Computed values

HSE06 + transition-state theory with r²SCAN prefactors run on an O vacancy in amorphous In-Ga oxide (In:Ga = 1:5), 180-atom sample no. 6 (remark: a learned potential made the glass; not checked against measurements; corrected for the glass's own relaxation) finished: log D (base 10, D in cm²/s) at 100 °C with EF pinned at the CBM and trapping in the 0 charge state = -33.0, log D (base 10, D in cm²/s) at 200 °C with EF pinned at the CBM and trapping in the 0 charge state = -26.1, log D (base 10, D in cm²/s) at 300 °C with EF pinned at the CBM and trapping in the 0 charge state = -21.7, log D (base 10, D in cm²/s) at 400 °C with EF pinned at the CBM and trapping in the 0 charge state = -18.5
HSE06 (relaxed in HSE06) + transition-state theory with r²SCAN prefactors run on O-site vacancy in amorphous quaternary In–Ga–Zn–O, In:Ga:Zn = 2:1:3, structure 5, 162 atoms per cell (remark: a learned potential made the glass; not checked against measurements) finished: log D (base 10, D in cm²/s) at 100 °C with EF pinned at the CBM and trapping in the 0 charge state = -21.3, log D (base 10, D in cm²/s) at 200 °C with EF pinned at the CBM and trapping in the 0 charge state = -17.3, log D (base 10, D in cm²/s) at 300 °C with EF pinned at the CBM and trapping in the 0 charge state = -14.6, log D (base 10, D in cm²/s) at 400 °C with EF pinned at the CBM and trapping in the 0 charge state = -12.7
r²SCAN + transition-state theory run on interstitial H in amorphous In-Ga-Zn oxide (In:Ga:Zn = 10:1:1), 177-atom sample no. 1 (remark: a learned potential made the glass; the activation energy is too high, to judge by measurements) finished: log₁₀(D / cm² s⁻¹) in charge state +1 at 100 °C = -22.3, log₁₀(D / cm² s⁻¹) in charge state +1 at 200 °C = -17.7, log₁₀(D / cm² s⁻¹) in charge state +1 at 300 °C = -14.7, log₁₀(D / cm² s⁻¹) in charge state +1 at 400 °C = -12.6
HISS + transition-state theory with r²SCAN prefactors run on interstitial H in amorphous Ga-Zn oxide (Ga:Zn = 5:1), 174-atom sample no. 8 (remark: a learned potential made the glass; the activation energy is too high, to judge by measurements) finished: log₁₀(D / cm² s⁻¹) in charge state +1 at 100 °C = -20.2, log₁₀(D / cm² s⁻¹) in charge state +1 at 200 °C = -16.2, log₁₀(D / cm² s⁻¹) in charge state +1 at 300 °C = -13.5, log₁₀(D / cm² s⁻¹) in charge state +1 at 400 °C = -11.7
DD-PBE0 + transition-state theory with r²SCAN prefactors run on a-Ga-Zn-O (Ga:Zn = 1:2) containing an H_i defect, sample-averaged (remark: a learned potential made the glass; the activation energy is too high, to judge by measurements) finished: log₁₀(D / cm² s⁻¹) in charge state +1 at 100 °C = -19.8, log₁₀(D / cm² s⁻¹) in charge state +1 at 200 °C = -15.9, log₁₀(D / cm² s⁻¹) in charge state +1 at 300 °C = -13.4, log₁₀(D / cm² s⁻¹) in charge state +1 at 400 °C = -11.6
HISS + transition-state theory with r²SCAN prefactors run on V_O in a-Ga-Zn-O (Ga:Zn = 2:1), structure 1, 168 atoms per cell (remark: a learned potential made the glass; not checked against measurements) finished: log₁₀(D / cm² s⁻¹) in charge state +2 at 100 °C = -32.3, log₁₀(D / cm² s⁻¹) in charge state +2 at 200 °C = -25.8, log₁₀(D / cm² s⁻¹) in charge state +2 at 300 °C = -21.5, log₁₀(D / cm² s⁻¹) in charge state +2 at 400 °C = -18.5
HSE06 + transition-state theory with r²SCAN prefactors run on interstitial H in amorphous Ga2O3, 180-atom sample no. 8 (remark: a learned potential made the glass; the activation energy is too high, to judge by measurements) finished: log D (base 10, D in cm²/s) at 100 °C with EF pinned at the CBM and trapping in the -1 charge state = -19.1, log D (base 10, D in cm²/s) at 200 °C with EF pinned at the CBM and trapping in the -1 charge state = -15.5, log D (base 10, D in cm²/s) at 300 °C with EF pinned at the CBM and trapping in the -1 charge state = -13.1, log D (base 10, D in cm²/s) at 400 °C with EF pinned at the CBM and trapping in the -1 charge state = -11.4
HISS + transition-state theory with r²SCAN prefactors run on an O vacancy in amorphous In-Ga-Zn oxide (In:Ga:Zn = 4:1:1), mean over samples (remark: a learned potential made the glass; not checked against measurements) finished: log D (base 10, D in cm²/s) at 100 °C with EF pinned at the CBM and trapping in the 0 charge state = -22.5, log D (base 10, D in cm²/s) at 200 °C with EF pinned at the CBM and trapping in the 0 charge state = -18.0, log D (base 10, D in cm²/s) at 300 °C with EF pinned at the CBM and trapping in the 0 charge state = -15.0, log D (base 10, D in cm²/s) at 400 °C with EF pinned at the CBM and trapping in the 0 charge state = -12.9
DD-PBE0 + transition-state theory with r²SCAN prefactors run on vacant O site in low-density amorphous InGaZnO₄ (mass density 5.24 g/cm³), structure 5, 168 atoms per cell (remark: a learned potential made the glass; not checked against measurements; corrected for the glass's own relaxation) finished: log₁₀(D / cm² s⁻¹) in charge state +2 at 100 °C = -29.2, log₁₀(D / cm² s⁻¹) in charge state +2 at 200 °C = -23.0, log₁₀(D / cm² s⁻¹) in charge state +2 at 300 °C = -18.9, log₁₀(D / cm² s⁻¹) in charge state +2 at 400 °C = -16.1
DD-PBE0 + transition-state theory with r²SCAN prefactors run on O-site vacancy in amorphous quaternary In–Ga–Zn–O, In:Ga:Zn = 4:2:3, sample-averaged (remark: a learned potential made the glass; not checked against measurements) finished: log D (base 10, D in cm²/s) at 100 °C with EF pinned at the CBM and trapping in the 0 charge state = -22.3, log D (base 10, D in cm²/s) at 200 °C with EF pinned at the CBM and trapping in the 0 charge state = -17.7, log D (base 10, D in cm²/s) at 300 °C with EF pinned at the CBM and trapping in the 0 charge state = -14.7, log D (base 10, D in cm²/s) at 400 °C with EF pinned at the CBM and trapping in the 0 charge state = -12.6
DD-PBE0 + transition-state theory with r²SCAN prefactors run on V_O in a-In-Ga-O (In:Ga = 2:1), structure 8, 180 atoms per cell (remark: a learned potential made the glass; not checked against measurements; the highest saddle's energy is only estimated) finished: log₁₀(D / cm² s⁻¹) in charge state +2 at 100 °C = -17.7, log₁₀(D / cm² s⁻¹) in charge state +2 at 200 °C = -14.2, log₁₀(D / cm² s⁻¹) in charge state +2 at 300 °C = -12.0, log₁₀(D / cm² s⁻¹) in charge state +2 at 400 °C = -10.5
r²SCAN + transition-state theory run on O-site vacancy in amorphous quaternary In–Ga–Zn–O, In:Ga:Zn = 1:2:1, structure 1, 171 atoms per cell (remark: a learned potential made the glass; not checked against measurements) finished: log₁₀(D / cm² s⁻¹) in charge state +2 at 100 °C = -22.1, log₁₀(D / cm² s⁻¹) in charge state +2 at 200 °C = -17.4, log₁₀(D / cm² s⁻¹) in charge state +2 at 300 °C = -14.4, log₁₀(D / cm² s⁻¹) in charge state +2 at 400 °C = -12.3
HSE06 + transition-state theory with r²SCAN prefactors run on O-site vacancy in amorphous quaternary In–Ga–Zn–O, In:Ga:Zn = 2:1:1, structure 3, 171 atoms per cell (remark: a learned potential made the glass; not checked against measurements) finished: log D (base 10, D in cm²/s) at 100 °C with EF pinned at the CBM and trapping in the 0 charge state = -17.7, log D (base 10, D in cm²/s) at 200 °C with EF pinned at the CBM and trapping in the 0 charge state = -14.0, log D (base 10, D in cm²/s) at 300 °C with EF pinned at the CBM and trapping in the 0 charge state = -11.6, log D (base 10, D in cm²/s) at 400 °C with EF pinned at the CBM and trapping in the 0 charge state = -9.9
DD-PBE0 + transition-state theory with r²SCAN prefactors run on H_i defect in amorphous In-Ga-Zn oxide, cation ratio In:Ga:Zn = 5:1:6, structure 6, 162 atoms per cell (remark: a learned potential made the glass; the activation energy is too high, to judge by measurements) finished: log₁₀(D / cm² s⁻¹) in charge state +1 at 100 °C = -15.8, log₁₀(D / cm² s⁻¹) in charge state +1 at 200 °C = -12.7, log₁₀(D / cm² s⁻¹) in charge state +1 at 300 °C = -10.7, log₁₀(D / cm² s⁻¹) in charge state +1 at 400 °C = -9.3
HSE06 (relaxed in HSE06) + transition-state theory with r²SCAN prefactors run on V_O in a-In-Ga-O (In:Ga = 3:1), structure 3, 180 atoms per cell (remark: a learned potential made the glass; not checked against measurements) finished: log₁₀(D / cm² s⁻¹) in charge state +2 at 100 °C = -18.5, log₁₀(D / cm² s⁻¹) in charge state +2 at 200 °C = -14.8, log₁₀(D / cm² s⁻¹) in charge state +2 at 300 °C = -12.4, log₁₀(D / cm² s⁻¹) in charge state +2 at 400 °C = -10.8
HSE06 + transition-state theory with r²SCAN prefactors run on an O vacancy in amorphous In-Ga-Zn oxide (In:Ga:Zn = 1:3:2), 168-atom sample no. 5 (remark: a learned potential made the glass; not checked against measurements) finished: log₁₀(D / cm² s⁻¹) in charge state +2 at 100 °C = -22.8, log₁₀(D / cm² s⁻¹) in charge state +2 at 200 °C = -18.2, log₁₀(D / cm² s⁻¹) in charge state +2 at 300 °C = -15.1, log₁₀(D / cm² s⁻¹) in charge state +2 at 400 °C = -13.0
r²SCAN + transition-state theory run on O-site vacancy in amorphous quaternary In–Ga–Zn–O, In:Ga:Zn = 3:1:2, structure 4, 168 atoms per cell (remark: a learned potential made the glass; not checked against measurements; corrected for the glass's own relaxation) finished: log₁₀(D / cm² s⁻¹) in charge state +2 at 100 °C = -21.3, log₁₀(D / cm² s⁻¹) in charge state +2 at 200 °C = -16.8, log₁₀(D / cm² s⁻¹) in charge state +2 at 300 °C = -13.9, log₁₀(D / cm² s⁻¹) in charge state +2 at 400 °C = -11.9
r²SCAN + transition-state theory run on an O vacancy in amorphous In-Zn oxide (In:Zn = 5:1), 174-atom sample no. 2 (remark: a learned potential made the glass; not checked against measurements) finished: log₁₀(D / cm² s⁻¹) in charge state +2 at 100 °C = -17.2, log₁₀(D / cm² s⁻¹) in charge state +2 at 200 °C = -14.1, log₁₀(D / cm² s⁻¹) in charge state +2 at 300 °C = -12.2, log₁₀(D / cm² s⁻¹) in charge state +2 at 400 °C = -10.9
HISS + transition-state theory with r²SCAN prefactors run on interstitial H in amorphous In-Ga-Zn oxide (In:Ga:Zn = 1:4:1), 174-atom sample no. 1 (remark: a learned potential made the glass; the activation energy is too high, to judge by measurements) finished: log₁₀(D / cm² s⁻¹) in charge state +1 at 100 °C = -19.8, log₁₀(D / cm² s⁻¹) in charge state +1 at 200 °C = -15.7, log₁₀(D / cm² s⁻¹) in charge state +1 at 300 °C = -13.1, log₁₀(D / cm² s⁻¹) in charge state +1 at 400 °C = -11.4
HISS + transition-state theory with r²SCAN prefactors run on V_O in a-Ga-Zn-O (Ga:Zn = 1:5), structure 1, 150 atoms per cell (remark: a learned potential made the glass; not checked against measurements) finished: log D (base 10, D in cm²/s) at 100 °C with EF pinned at the CBM and trapping in the 0 charge state = -27.4, log D (base 10, D in cm²/s) at 200 °C with EF pinned at the CBM and trapping in the 0 charge state = -21.7, log D (base 10, D in cm²/s) at 300 °C with EF pinned at the CBM and trapping in the 0 charge state = -17.9, log D (base 10, D in cm²/s) at 400 °C with EF pinned at the CBM and trapping in the 0 charge state = -15.2
DD-PBE0 + transition-state theory with r²SCAN prefactors run on O-site vacancy in amorphous quaternary In–Ga–Zn–O, In:Ga:Zn = 5:1:3, sample-averaged (remark: a learned potential made the glass; not checked against measurements) finished: log₁₀(D / cm² s⁻¹) in charge state +2 at 100 °C = -20.3, log₁₀(D / cm² s⁻¹) in charge state +2 at 200 °C = -16.3, log₁₀(D / cm² s⁻¹) in charge state +2 at 300 °C = -13.7, log₁₀(D / cm² s⁻¹) in charge state +2 at 400 °C = -11.8
HSE06 (relaxed in HSE06) + transition-state theory with r²SCAN prefactors run on O-site vacancy in amorphous quaternary In–Ga–Zn–O, In:Ga:Zn = 1:1:2, structure 1, 162 atoms per cell (remark: a learned potential made the glass; not checked against measurements; corrected for the glass's own relaxation) finished: log D (base 10, D in cm²/s) at 100 °C with EF pinned at the CBM and trapping in the 0 charge state = -19.9, log D (base 10, D in cm²/s) at 200 °C with EF pinned at the CBM and trapping in the 0 charge state = -15.6, log D (base 10, D in cm²/s) at 300 °C with EF pinned at the CBM and trapping in the 0 charge state = -13.1, log D (base 10, D in cm²/s) at 400 °C with EF pinned at the CBM and trapping in the 0 charge state = -11.5
HSE06 + transition-state theory with r²SCAN prefactors run on V_O in a-In-Zn-O (In:Zn = 1:2), structure 4, 156 atoms per cell (remark: a learned potential made the glass; not checked against measurements) finished: log₁₀(D / cm² s⁻¹) in charge state +2 at 100 °C = -16.7, log₁₀(D / cm² s⁻¹) in charge state +2 at 200 °C = -13.7, log₁₀(D / cm² s⁻¹) in charge state +2 at 300 °C = -11.8, log₁₀(D / cm² s⁻¹) in charge state +2 at 400 °C = -10.4
HISS + transition-state theory with r²SCAN prefactors run on V_O in a-Ga-Zn-O (Ga:Zn = 1:1), sample-averaged (remark: a learned potential made the glass; not checked against measurements) finished: log D (base 10, D in cm²/s) at 100 °C with EF pinned at the CBM and trapping in the 0 charge state = -37.5, log D (base 10, D in cm²/s) at 200 °C with EF pinned at the CBM and trapping in the 0 charge state = -29.6, log D (base 10, D in cm²/s) at 300 °C with EF pinned at the CBM and trapping in the 0 charge state = -24.5, log D (base 10, D in cm²/s) at 400 °C with EF pinned at the CBM and trapping in the 0 charge state = -20.9